First-principles data

pristine Si(100) in the p(2×2) asymmetric-dimer structure, band of the Si-Si stretch of Si bonded to three C and Si (mixed with the motion of the slab's own bonds; one mode per cell) at the reacting site after the step SiMe3(NMe2) → SiMe3* + NMe2*, in-plane cell area of 1.2 nm²; rev-vdW-DF2 (remark: the product may have lower forms); average length of the stretching bonds 2.365 Å
OH-terminated α-cristobalite SiO$_2$(101) with 4.9 single Si-OH groups per nm², band of the O-H stretch of weakly hydrogen-bonded OH bonded to Si (mixed with the O-H stretch of weakly hydrogen-bonded OH bonded to La and Si; one mode per cell) at the reacting site after the step La-O-H* + Hf(NMe2)4 → La-O-Hf(NMe2)3* + HNMe2 (earlier: LaCp3 binds at O-H and loses Cp as CpH, then H2O replaces the grafted group's Cp with OH, releasing CpH (twice)), in-plane cell area of 1.6 nm²; rev-vdW-DF2 (remark: other bonds also changed, which the equation doesn't show; the product may have lower forms); average length of the stretching bonds 0.981 Å
p(2×2)-O on Ir(111) at a quarter monolayer in fcc hollows, band of the antisymmetric Ru-C stretch of CH bonded to two C and Ru (mixed with the skeletal bend at C bonded to three C and Ru; skeletal bend at CH bonded to two C and Ru; the lower in wavenumber of 2 such; one mode per cell) at the reacting site after the step Ru(EtCp)2 → C14H17Ru* + H* (Ru(EtCp)2 dissociates at a C-H bond of an ethyl's CH3), in-plane cell area of 1.0 nm²; rev-vdW-DF2 (remark: the product may have lower forms); average length of the stretching bonds 2.187 Å
p(2×2)-O on Ru(0001) at a quarter monolayer in hcp hollows, band of the antisymmetric C-H stretch of CH3 bonded to Pt (6 modes per cell) at the reacting site after the step Pt(MeCp)Me3 → C9H15Pt* + H* (Pt(MeCp)Me3 dissociates at a C-H bond of the ring's methyl), in-plane cell area of 1.0 nm²; PBEsol (remark: the product may have lower forms); average length of the stretching bonds 1.102 Å
β-phase Si$_3$N$_4$ (0001) surface with areal densities of 6.0 NH$_2$/nm² and 6.0 NH/nm², band of the N-H stretch of NH bonded to Hf and Si (one mode per cell) at the reacting site after the step N-H* + N-Hf(NH2)3* → (N)2Hf(NH2)2* + NH3 (earlier: HfCl4 binds at N-H and loses Cl as HCl, then NH3 replaces the grafted group's Cl with NH2, releasing HCl (three times)), in-plane cell area of 1.5 nm²; PBEsol (remark: the product may have lower forms); average length of the stretching bonds 1.030 Å
hydroxylated α-Al2O3(0001), with 15.3 bridging OH per nm², band of the O-H stretch of hydrogen-bonded OH bonded to two Al and Ti (the lower in wavenumber of 2 such; one mode per cell) at the reacting site after the step O-SiMe3* + TiCl4 → O-TiCl3* + SiMe3Cl (earlier: SiMe3(NMe2) binds at O-H and loses NMe2 as HNMe2), 1.4 nm² cell; r2SCAN+rVV10 (remark: the product may have lower forms); average length of the stretching bonds 0.983 Å; k$_∥$ (Cartesian, interatomic, along the bond) 39.9 eV/Å²; hydrogen-bonding distance r(H···O) 2.04 Å
hydroxylated m-HfO$_2$(-111) with 2.3 terminal and 2.3 bridging OH groups per nm², band of the Hf-O stretch of OH bonded to Hf (one mode per cell) at the reacting site before the step O-H* + Si2Cl6 → O-Si(SiCl3)Cl2* + HCl (SiCl3 = trichlorosilyl), in-plane cell area of 1.3 nm²; PBEsol; average length of the stretching bonds 2.049 Å
amorphous InGaZnO$_4$ slab bearing 6.9 OH per square nanometer of surface, band of the O-H stretch of OH bonded to two Zn (one mode per cell) at the reacting site before the step O-H* + WF6 → O-WF5* + HF, in-plane cell area of 1.2 nm²; r2SCAN+rVV10 (remark: one small patch, and a learned potential made the glass); average length of the stretching bonds 0.965 Å; k$_∥$ (Cartesian, interatomic, along the bond) 48.8 eV/Å²
pristine Ge(100) in the p(2×2) asymmetric-dimer structure, band of the antisymmetric C-H stretch of CH3 bonded to N (the higher in wavenumber of 2 such; 11 modes per cell) at the reacting site after the step Hf(NMe2)4 → Hf(NMe2)3* + NMe2*, in-plane cell area of 1.3 nm²; PBEsol (remark: another conformer than in r2SCAN+rVV10; the product may have lower forms); average length of the stretching bonds 1.108 Å
clean InP(110) slab, band of the antisymmetric N-C stretch of CH3 bonded to N (one mode per cell) at the reacting site after the step SiMe3(NMe2) → SiMe3* + NMe2*, in-plane cell area of 1.5 nm²; r2SCAN+rVV10 (remark: the product may have lower forms); average length of the stretching bonds 1.445 Å; k$_∥$ (Cartesian, interatomic, along the bond) 20.9 eV/Å²
bare Rh(111), band of the symmetric C-H stretch of CH3 bonded to Al (one mode per cell) at the reacting site after the step AlMe3 → AlMe2* + Me*, 1.0 nm² cell; r2SCAN+rVV10 (remark: the product may have lower forms); average length of the stretching bonds 1.095 Å; k$_∥$ (Cartesian, interatomic, along the bond) 30.0 eV/Å²
bare copper (110) substrate, band of the Mo-O stretch of O bonded to Cu and Mo (one mode per cell) at the reacting site after the step MoO2Cl2 → MoO2Cl* + Cl*, in-plane cell area of 1.1 nm²; r2SCAN+rVV10 (remark: the product may have lower forms); average length of the stretching bonds 1.739 Å; k$_∥$ (Cartesian, interatomic, along the bond) 34.6 eV/Å²
Si$_{0.5}$Ge$_{0.5}$(100), with OH on each dimer's Si and H on its Ge, on alternate sides of the row, band of the symmetric N-C stretch of CH3 bonded to N (3 modes per cell) at the reacting site after the step O-H* + Hf(NMe2)4 → O-Hf(NMe2)3* + HNMe2, in-plane cell area of 1.2 nm²; rev-vdW-DF2 (remark: one random arrangement of the alloy; the product may have lower forms); average length of the stretching bonds 1.453 Å